Computed values

With r2SCAN, we obtain for a phosphorus interstitial (P_i) in Cu (Fm-3m) (additional low-lying site, P in 7-fold Cu coordination, offset by 1.56 Å from the nearest unrelaxed Cu position) a shortest P-Cu interatomic distance of 2.09 Å.
Calculations on CH3C(CH2)NC(a) → CH3C(CH)NC(a) + H(a) on NiSi(111)-Ni/Si with rev-vdW-DF2 (remark: not checked against measurements; the surface itself rearranges) yield a surface reaction energy ΔE, each adsorbate in its own cell of 0.13 eV.
Calculations on the gas-phase dissociative ionization e⁻ + BH(NMe2)2 → B(NMe2)2⁺ + H + 2 e⁻ with PBE0-D3(BJ)//ωB97X-D3(BJ) (remark: not checked against measurements) yield a thermochemical threshold at 0 K of 9.32 eV.
Calculations on one N atom replacing one O atom in amorphous In-Ga-Zn oxide (In:Ga:Zn atomic ratio 1:1:2) (O site, pre-defect nearest-neighbor distances 1.94 Å (Zn), 2.00 Å (Zn), 2.12 Å (In), 2.14 Å (Ga)) with HSE06 (remark: a learned potential made the glass; not checked against measurements, and a related check on crystals missed; one site in one model) yield a (1+/1-) charge transition level above the VBM of 1.23 eV.
Calculations on the mean spectrum of 8 random O atoms in amorphous mixed oxide of indium, gallium and zinc in the atomic proportions 1:1:4 (defect-free quenched configuration #3, spectral broadening 1 eV, measured ZnO peak used as the energy calibration standard) with LAK with a full core hole on r2SCAN geometries (remark: not checked against measurements; a learned potential made the glass) yield a σ_abs at the only O K-edge peak of 0.99 Mb.
Calculations on the reaction CHCHC* → CHCC* + H* on Sc/Si-terminated ScSi(010) (axes c < a < b) with rev-vdW-DF2 (remark: this method missed its lab check) yield an activation energy from the adsorbed reactant of 1.61 eV.
With r2SCAN-D4//ωB97X-D3(BJ), we obtain for the gas-phase dissociation IrCl2(NH2) → IrCl2 + NH2 (remark: not checked against measurements) a BDE at 0 K of 2.68 eV.
With transition-state theory on r2SCAN+rVV10, we obtain for the reaction [C5H7O2]* + AlMe2(OiPr) → Me* + [C5H7O2]AlMe(OiPr)* (AlMe2(OiPr) = isopropoxodimethylaluminium) at a full inhibitor layer of acetylacetone (enol) (bound by Hacac + OH* → C5H7O2* + H2O; 3.6 per nm²) on amorphous Al2O3 with 7.2 OH per nm² (1.11 nm² cell, gas at 10 Pa) (remark: not checked against measurements; a higher saddle may lie on the way; a product has no bond to the surface, and might desorb; an unconfirmed saddle; one patch of a glass that a learned potential made; the slab has a lower form; with estimated vibrations) a common logarithm of the net per-site reaction rate in s⁻¹ at 150 °C, competition from other reactions ignored of -14.6, a common logarithm of the net per-site reaction rate in s⁻¹ at 250 °C, competition from other reactions ignored of -11.2 and a common logarithm of the net per-site reaction rate in s⁻¹ at 350 °C, competition from other reactions ignored of -10.1.
Calculations on an In atom (bonded to 5 O; to 6 O without the defect; 2.52 Å from the defect) at an O vacancy holding one H (charge +1; as H on metal; the missing O was bonded to 1 In, 1 Ga and 1 Zn; nearest metals Ga at 2.0 Å, Zn at 2.0 Å, In at 2.5 Å, Zn at 3.2 Å and In at 3.4 Å) in amorphous InGaZnO4 (a-InGaZnO4) with r2SCAN (remark: not checked against measurements; a learned potential made the glass; without the cell's charged background, about 0.2 eV higher per unit of positive charge; with the core hole its sign may differ) yield an initial-state contribution to the In 1s binding energy shift from the average over In atoms in the defect-free film of 0.20 eV and an initial-state In 1s core-level shift (CLS) from the same atom's binding energy in the pristine structure of 0.55 eV.
Calculations on a surface Al atom (bonded to 6 Ni and 4 Al, and to As of the adsorbate; level with the adsorbate-free surface's top heavy atom; one of 2 alike) beside reacted AsH3 (split into AsH (on Al and Ni) and 2 × H (on Ni)) on pristine NiAl(110) (1.08 nm⁻² coverage) with r2SCAN ΔSCF on r2SCAN+rVV10 geometries (remark: its lab check passed, but had no case like this; its calibration, in a metal, may not carry over; other products may be lower) yield an EB(Al 2p3/2) (EF = 0, calibrated to one experimental line) of 72.69 eV.
Calculations on the dissociation of adsorbed WBr into adsorbed W and Br on Si-terminated tetragonal WSi2(112) with r2SCAN+rVV10//rev-vdW-DF2 (remark: this method puts whole depositions too far uphill) yield a surface reaction energy ΔE, each adsorbate in its own cell of 1.06 eV.
Calculations on initially bare a-HfO2 after replacement of 5.0 O/nm² with Cl (2 Cl per O replaced) (surface area of 1.20 nm² per cell) with r2SCAN+rVV10 (remark: a rebuilt layer, which a real surface needn't reach; one patch of a glass that a learned potential made) yield a mean QTAIM (Bader) atomic charge of added Cl bonded to 2 Hf of -0.68 e and an average Cl-Hf distance for added Cl with 2 bonded Hf neighbors of 2.609 Å.
With rev-vdW-DF2, we obtain for loss of one H atom from adsorbed CH2N to the surface, forming HCN* and H*, on Si-terminated NiSi2(111) (remark: this method missed its lab check; the barrier may be too low, as DFT didn't follow the whole path) an activation energy from the adsorbed reactant of 1.25 eV.
Calculations on a loss peak (mostly the O-H stretch of weakly hydrogen-bonded OH bonded to Si) in the infrared difference spectrum (after less before, reacting groups only, field normal to the surface, 20 cm-1 line width) of the step O-H* + Si(nPr)Cl3 → O-SiCl3* + C3H8 on α-cristobalite SiO2(101) with 4.9 single silanols per nm² (1.6 nm² cell) with r2SCAN+rVV10 (remark: not checked against measurements; the product may have lower forms) yield an IR band strength lost per cell, taken as that of one line with the same peak amplitude of 18 km/mol.
With r2SCAN+rVV10 on rescaled r2SCAN geometries, we obtain for nitrogen trapped by the carbon vacancy in TaC (Fm-3m) (N uptake from NH3 with H2 evolution, at a site bordered by 6 Ta, counting the cost of creating the vacancy by moving one C to its elemental phase) (remark: not checked against measurements) a solution energy E_sol excluding zero-point energy of 0.08 eV and a solution energy E_sol with r²SCAN ZPE of -0.36 eV.
With ωB97M-V//ωB97X-D3(BJ), we obtain for the gas-phase oxidative addition Rh(hfac)(CO)2 + SiH4 → RhH(SiH3)(hfac)(CO)2 (hfac: hexafluoroacetylacetonate) an Eckart tunneling coefficient of the highest-lying transition state at 100 °C of 1, an Eckart tunneling coefficient of the highest-lying transition state at 200 °C of 1, an Eckart tunneling coefficient of the highest-lying transition state at 300 °C of 1 and an Eckart tunneling coefficient of the highest-lying transition state at 400 °C of 1.
With PBEsol, we obtain for the band of the Si-H stretch of SiH bonded to three Si (2 modes per cell) at the reacting site after the step SbH3(g) → SbH2* + H* (at two bonded surface atoms (bare Si and bare Si)) on otherwise H-saturated Si(110) surface (in-plane cell area of 1.3 nm²) (remark: the product may have lower forms) an average interatomic distance in the bonds that stretch of 1.511 Å.
Calculations on the gas-phase reaction NbCl5 → NbCl4 + Cl with optB88-vdW//PBE0-D3(BJ) (remark: not checked against measurements) yield a heat of reaction, ΔH, at 298 K of 316.1 kJ/mol.
Calculations on molybdenum impurity atoms dissolved in TiSi2 (Fddd) (element-rich limits at μi = μi(pure element) or where a vacancy formation energy reaches zero, other compounds neglected) with optB86b-vdW on r2SCAN geometries (remark: not checked against measurements) yield an equilibrium activation energy for diffusion by the interstitial mechanism, relative to its most stable site (Ti-rich limit) of 3.71 eV and an equilibrium activation energy for diffusion by the interstitial mechanism, relative to its most stable site (Si-rich limit) of 5.36 eV.
Calculations on polar orthorhombic (Pca21) ZrO2 with Ga on 6.25% of the cation sites and compensating vacancies on 1.56% of the O sites ((111) film at -1% biaxial strain, one quasi-random Zr30Ga2O63 cell, single domain, axis 1 the long one and 3 along the polarization as counted from fluorite) with r2SCAN+rVV10 (remark: the polar phase is strongly distorted; functionals disagree widely) yield a clamped-ion contribution to the piezoelectric constant e33 of 0.53 C/m2 and an internal-strain contribution to the piezoelectric constant e33 of -2.21 C/m2.
With PBE0-D3(BJ), we obtain for gaseous ReF (remark: a ground state's spin is unsure) a dipole moment of 2.28 D, an ε_HOMO of -5.65 eV, a theoretical E_gap (HOMO-LUMO) of 2.54 eV, a zero-point vibrational energy of 4.3 kJ/mol, a standard-state entropy at 298 K of 253 J/(mol K) and a strongest IR band position (harmonic) of 714 1/cm.
Calculations on N_1 on clean GaN(10-10) with r2SCAN+rVV10 (remark: not checked against measurements; one such structure, met by chance) yield an adsorption energy vs. the gas-phase atom in the incorporated or restructured geometry of -3.206 eV.
With HSE06 (relaxed in HSE06), we obtain for N on O's site in amorphous In-Ga oxide (In:Ga = 1:2) (at an O site originally bonded to Ga at 1.84 Å, In at 2.11 Å, In at 2.19 Å) (remark: a learned potential made the glass; not checked against measurements, and a related check on crystals missed; the RPA puts such levels lower in energy; one site in one model; includes a lasting rearrangement of the glass) a (1+/1-) charge transition level below the CBM of 0.91 eV.
Calculations on the reaction Si-Si + H2O → Si-OH + H-Si of one molecule with one Si-Si bond in hydrogenated amorphous silicon carbide (a-SiC:H, 42 at.% H, Si40C44H60 cell) (at one 2.39 Å bond picked for a low transition state, with the attacked Si bonded to 2 C and 2 Si, and the leaving Si to 1 H, 2 C and 1 Si at angles of 98°, 116° and 116° to the bond) with rev-vdW-DF2 on r2SCAN+rVV10 geometries (remark: the same calculation in r2SCAN+rVV10 missed its lab check on reaction energies; the glass is a bond-switching model) yield an energy change on reaction, starting from the free gas and the gas-free glass (negative when favoured) of -0.70 eV.
Calculations on a shorted KNbO3 FeCAP (P4mm phase, (001) orientation) with SrO-terminated SrMoO3(001) on both sides (17 cation planes thick, ending in NbO2, cubic perovskite SrMoO3 strained to fit the film, abrupt single-domain model, planes counted from the interface that the polarization points away from) with r2SCAN+rVV10 (remark: not checked against measurements) yield a DOS(EF) of cation plane 1 of 0.38 per eV per cation, a DOS(EF) of cation plane 2 of 0.0035 per eV per cation, a DOS(EF) of cation plane 3 of 0.22 per eV per cation, a DOS(EF) of cation plane 4 of 0.0032 per eV per cation, a DOS(EF) of cation plane 5 of 0.25 per eV per cation and a DOS(EF) of cation plane 6 of 0.0043 per eV per cation.
With B3LYP-D4/C-PCM with no outer waters, we obtain for [Cu(C6H5O2)(H2O)3]+ in aqueous media (square pyramidal, doublet, ligand bound by 1 phenolic O and 1 phenolic OH, protonated at coordinated phenolic O; ligand, in any protonation state: catecholate) a maximum harmonic vibrational wavenumber of 3834 1/cm.
Calculations on bis(ethylcyclopentadienyl)ruthenium adsorbed on a full inhibitor layer of CF3COOH (bound by CF3COOH + NH2* → C2O2F3* + NH3; 3.4 per nm²) on amorphous Si3N4 with 4.3 NH2 and 4.3 NH per nm² (1.16 nm² cell) with ωB97M-V//r2SCAN+rVV10 (remark: not checked against measurements; one patch of a glass that a learned potential made; the slab has a lower form) yield a non-dissociative adsorption energy (negative if bound) of -0.83 eV.
Calculations on the reaction SiCl2CH3* → CH3* + SiCl2* on Ni(111) with optB88-vdW//rev-vdW-DF2 (remark: not checked against measurements) yield a surface reaction energy ΔE, each adsorbate in its own cell of 0.21 eV.
With PBEsol ΔSCF on r2SCAN geometries, we obtain for a nitrogen interstitial (N_i) in m-ZrO2 (charge -1, on the O site with 3 Zr at 2.05 to 2.16 Å, atom: O with 1 N at 1.49 Å and 3 Zr at 2.21 to 2.28 Å, 1.5 Å from the defect) (remark: such values missed their lab check) an O 1s core-level shift relative to the same site in the perfect crystal of 1.49 eV and an O 1s XPS chemical shift vs. the mean of all oxygen sites in the defect-free crystal of 1.27 eV.
Calculations on polar orthorhombic (Pca21) HfO2 with Sn on 6.25% of the cation sites ((111) film at +2% biaxial strain, one quasi-random Hf30Sn2O64 cell, single domain, axis 1 the long one and 3 along the polarization as counted from fluorite) with LDA (remark: not checked against measurements) yield a piezoelectric constant e33 of -1.77 C/m2, a piezoelectric constant e31 of -2.61 C/m2, a piezoelectric constant e32 of -1.75 C/m2, a piezoelectric constant e15 of -0.42 C/m2 and a piezoelectric constant e24 of 0.60 C/m2.
With r2SCAN, we obtain for a-In-Ga-Zn-O (In:Ga:Zn = 4:2:3) containing an O_i defect (at a site where it rests at charge 0 as a peroxide ion, with O bonded to Zn at 1.91 Å, Zn at 2.05 Å, and O bonded to In at 2.13 Å, In at 2.28 Å, In at 2.52 Å, Fermi level at the conduction band minimum, against ½O2) (remark: a learned potential made the glass; not checked against measurements, and a related check on crystals missed; a single hole may be bound too weakly; one site in one model) an E_form, charge state -1 of 0.86 eV.
With r2SCAN+rVV10, we obtain for the reaction F(g) → F(surface) on initially bare RuAl(110), after adsorbing 1.0 F per nm² (1.00 nm² cell) (remark: this method missed its lab check; r2SCAN+rVV10's magnetism here may be an artefact) an integral reaction energy at this coverage, averaged from zero coverage of -4.63 eV.